First-principles data

Crystal; Case; Functional; Remark; Result
gas-phase reaction TeEt2 → TeHEt + C2H4; -; PBE0-D3(BJ); -; "absolute value of the TS imaginary frequency 672 cm-1; RTS(C-H) for bond breaking 1.311 Å; RTS(Te-C) for bond breaking 2.936 Å; forming Te-H bond length in the transition state 1.962 Å"
gas-phase reaction Si(NEtMe)4 → Si(NHMe)(NEtMe)3 + C2H4; -; PBE0-D3(BJ); -; "absolute value of the TS imaginary frequency 551 cm-1; RTS(C-H) for bond breaking 1.794 Å; RTS(N-C) for bond breaking 1.574 Å; forming N-H bond length in the transition state 1.109 Å"
gas-phase reaction InMe2(nBu) → InHMe2 + C4H8; C4H8: 1-butene; PBE0-D3(BJ); -; "absolute value of the TS imaginary frequency 814 cm-1; RTS(C-H) for bond breaking 1.708 Å; RTS(In-C) for bond breaking 2.372 Å; forming In-H bond length in the transition state 1.869 Å"
the gas-phase reaction Mg(NiPr2)2 → MgH(NiPr2) + iPrN=CMe2; -; PBE0-D3(BJ); -; "absolute value of the TS imaginary frequency 581 cm-1; RTS(C-H) for bond breaking 1.771 Å; RTS(Mg-N) for bond breaking 2.084 Å; forming Mg-H bond length in the transition state 1.829 Å"
gas-phase reaction BiH2(OtBu) → BiH2(OH) + Me2C=CH2; -; PBE0-D3(BJ); -; "absolute value of the TS imaginary frequency 1689 cm-1; RTS(C-H) for bond breaking 1.407 Å; RTS(O-C) for bond breaking 1.892 Å; forming O-H bond length in the transition state 1.211 Å"
gas-phase reaction BMe2(iPr) → BHMe2 + propene; -; PBE0-D3(BJ); -; "absolute value of the TS imaginary frequency 227 cm-1; RTS(C-H) for bond breaking 1.863 Å; RTS(B-C) for bond breaking 1.891 Å; forming B-H bond length in the transition state 1.233 Å"
the gas-phase reaction In(nBu)Cl2 → InHCl2 + C4H8; C4H8: 1-butene; PBE0-D3(BJ); -; "absolute value of the TS imaginary frequency 920 cm-1; RTS(C-H) for bond breaking 1.719 Å; RTS(In-C) for bond breaking 2.259 Å; forming In-H bond length in the transition state 1.854 Å"
the gas-phase reaction GeH3(NiPr2) → GeH2 + HNiPr2; -; PBE0-D3(BJ); -; "absolute value of the TS imaginary frequency 1464 cm-1; RTS(Ge-H) for bond breaking 1.610 Å; RTS(Ge-N) for bond breaking 1.998 Å; forming N-H bond length in the transition state 1.508 Å"
the gas-phase reaction Al(NHMe)3 → AlH(NHMe)2 + HN=CH2; -; PBE0-D3(BJ); -; "absolute value of the TS imaginary frequency 404 cm-1; RTS(C-H) for bond breaking 1.925 Å; RTS(Al-N) for bond breaking 2.012 Å; forming Al-H bond length in the transition state 1.687 Å"
gas-phase reaction Mg(NEt2)2 → MgH(NEt2) + EtN=CHMe; -; PBE0-D3(BJ); -; "absolute value of the TS imaginary frequency 496 cm-1; RTS(C-H) for bond breaking 1.834 Å; RTS(Mg-N) for bond breaking 2.095 Å; forming Mg-H bond length in the transition state 1.811 Å"
gas-phase reaction Li(NEtMe) → LiH + MeN=CHMe; -; PBE0-D3(BJ); -; "absolute value of the TS imaginary frequency 237 cm-1; RTS(C-H) for bond breaking 2.326 Å; RTS(Li-N) for bond breaking 1.936 Å; forming Li-H bond length in the transition state 1.640 Å"
gas-phase reaction WO(OiPr)4 → W(O)H(OiPr)3 + Me2CO; -; PBE0-D3(BJ); -; "absolute value of the TS imaginary frequency 289 cm-1; RTS(C-H) for bond breaking 1.930 Å; RTS(W-O) for bond breaking 2.244 Å; forming W-H bond length in the transition state 1.776 Å"
gas-phase reaction W(NEtMe)6 + NH3 → W(NH2)(NEtMe)5 + HNEtMe; -; PBE0-D3(BJ); -; "absolute value of the TS imaginary frequency 121 cm-1; RTS(N-H) for bond breaking 1.039 Å; RTS(W-N) for bond breaking 2.763 Å; forming N-H bond length in the transition state 1.696 Å; forming W-N bond length in the transition state 2.261 Å"
the gas-phase reaction Se(OtBu)2 + H2O → Se(OH)(OtBu) + tBuOH; -; PBE0-D3(BJ); -; "absolute value of the TS imaginary frequency 131 cm-1; RTS(O-H) for bond breaking 1.665 Å; RTS(Se-O) for bond breaking 2.223 Å; forming O-H bond length in the transition state 0.991 Å; forming Se-O bond length in the transition state 2.001 Å"
the gas-phase reaction TaCl5 + H2O → TaCl4(OH) + HCl; -; PBE0-D3(BJ); -; "absolute value of the TS imaginary frequency 512 cm-1; RTS(O-H) for bond breaking 1.416 Å; RTS(Ta-Cl) for bond breaking 2.762 Å; forming Cl-H bond length in the transition state 1.417 Å; forming Ta-O bond length in the transition state 2.017 Å"
gas-phase reaction PH2Ph → PH + C6H6; -; PBE0-D3(BJ); a structure keeps a stray imaginary mode; "absolute value of the TS imaginary frequency 490 cm-1; RTS(P-H) for bond breaking 2.031 Å; RTS(P-C) for bond breaking 1.901 Å; forming C-H bond length in the transition state 1.137 Å"